Computed values

Crystal, Space group, Case, Method, Density of states within about 0.4 eV of the Fermi level [states/eV per atom]
Ti3MoN2, Imm2, "-3% (001) epitaxial strain, {001} in tetragonal indexing", LDA, 0.662
rutile iridium oxide, -, "neutral point defect Va_Ir, periodic cell with 24 atoms", LDA, 0.535